Computed values

Calculations on La$_{2}$IrIn$_{8}$ (P4/mmm, no. 123) with PBEsol yield an enthalpy of formation of -0.47 eV per atom. Calculations on Ta$_{3}$Cu$_{4}$ (I4/mmm, no. 139) with MS-B86bl yield an enthalpy of formation of 0.07 eV per atom. With RPA@r²SCAN, we obtain for Rh$_{4}$CuAl$_{3}$ (R$\bar{3}$m, no. 166) an enthalpy of formation of -0.86 eV per atom. Calculations on La$_{4}$SnSiGe$_{4}$ (P4/m, no. 83) with r2SCAN yield an enthalpy of formation of -0.78 eV per atom. Calculations on LiTaRuSi (F$\bar{4}$3m, no. 216) with LDA yield an enthalpy of formation of -0.52 eV per atom. With SevenNet-l3i5 (machine-learned potential), we obtain for MnCu$_{5}$P (P4/mmm, no. 123) (remark: doubtful: it relaxed to a cell whose proportions differ from the given one's by over 8%) an enthalpy of formation of 0.07 eV per atom. Calculations on FePd$_{8}$Cu$_{2}$ (C2/m, no. 12) with HSE06 (remark: doubtful: it includes the strain energy of another functional's geometry) yield an enthalpy of formation of -0.22 eV per atom. With HSE06, we obtain for PtCu$_{5}$Al (R3m, no. 160) an enthalpy of formation of -0.09 eV per atom. With SCAN, we obtain for WSn$_{3}$S$_{4}$Se$_{4}$ (R3m, no. 160) (remark: doubtful: it includes the strain energy of another functional's geometry) an enthalpy of formation of -0.34 eV per atom. Calculations on PtCd$_{3}$ (I4/mmm, no. 139) with HSE06 yield an enthalpy of formation of -0.30 eV per atom. With HSE06, we obtain for LaCdPb (P6$_{3}$mc, no. 186) (remark: doubtful) an enthalpy of formation of -0.55 eV per atom. With r2SCAN, we obtain for FeMo (Pm$\bar{3}$m, no. 221) an enthalpy of formation of 0.22 eV per atom. Calculations on In$_{6}$N$_{3}$PAs$_{2}$ (P3m1, no. 156) (P3m1 chemical order, 17% hetero-pairs) with r2SCAN yield an enthalpy of formation of -0.03 eV per atom. With WC, we obtain for Na3In3Ga2N6 (P-6) (remark: doubtful: it includes the strain energy of another functional's geometry) an enthalpy of formation of 0.16 eV per atom. Calculations on HfSc$_{2}$Cu (P4/mmm, no. 123) with PBEsol yield an enthalpy of formation of -0.10 eV per atom. With MACE-MPA-0 (machine-learned potential), we obtain for Sr$_{2}$AuIn (Amm2, no. 38) an enthalpy of formation of -0.56 eV per atom. With BLYP, we obtain for LaTiNi$_{2}$Ge$_{2}$ (P$\bar{3}$m1, no. 164) (remark: doubtful: it includes the strain energy of another functional's geometry) an enthalpy of formation of -0.63 eV per atom. Calculations on Pt4GeTe5 (R-3m) with r2SCAN yield an enthalpy of formation of -0.16 eV per atom. With r²SCAN+D3(BJ), we obtain for AuH$_{4}$WNTe$_{4}$ (I$\bar{4}$, no. 82) an enthalpy of formation of -0.14 eV per atom. Calculations on Ti$_{5}$In$_{4}$Ga (P4/mmm, no. 123) with WC (remark: doubtful: it includes the strain energy of another functional's geometry) yield an enthalpy of formation of -0.29 eV per atom. With HSE06, we obtain for Zr$_{3}$TiSe$_{8}$ (Imm2, no. 44) an enthalpy of formation of -1.31 eV per atom. Calculations on BaGaP₂O₈ (C2/m) with LAK (remark: doubtful: it includes the strain energy of another functional's geometry) yield an enthalpy of formation of -2.55 eV per atom. Calculations on Sn5Si4C (Imm2) with HSE06 (remark: doubtful: it includes the strain energy of another functional's geometry) yield an enthalpy of formation of 0.49 eV per atom. Calculations on LaPdGa$_{2}$ (Cmcm, no. 63) with PET-MAD-S 1.6 (machine-learned potential) yield an enthalpy of formation of -0.85 eV per atom. Calculations on GaBiS (C2/m) with LDA (remark: doubtful: it includes the strain energy of another functional's geometry) yield an enthalpy of formation of -0.37 eV per atom. Calculations on MgAg$_{2}$MnO$_{4}$ (P2/m, no. 10) with LDA (remark: doubtful: it includes the strain energy of another functional's geometry) yield an enthalpy of formation of -1.66 eV per atom. Calculations on K2Tl3 (I4/mmm) with PBEsol yield an enthalpy of formation of -0.06 eV per atom. With RPA@r²SCAN, we obtain for Hf$_{4}$PbC$_{2}$Se (P$\bar{6}$m2, no. 187) an enthalpy of formation of -0.98 eV per atom. With MACE-MPA-0 (machine-learned potential), we obtain for Ir3Ni3Cd2 (Pmmm) an enthalpy of formation of 0.26 eV per atom. With rSCAN, we obtain for MgRh4Al3 (Cmmm) (remark: doubtful: it includes the strain energy of another functional's geometry) an enthalpy of formation of -1.07 eV per atom. Calculations on Ag$_{2}$CdGeTe$_{3}$Se (Cm, no. 8) with HSE06 yield an enthalpy of formation of -0.29 eV per atom. Calculations on Cd$_{5}$S$_{2}$Se$_{3}$ (I4/mmm, no. 139) with LDA (remark: doubtful: it includes the strain energy of another functional's geometry) yield an enthalpy of formation of -0.53 eV per atom.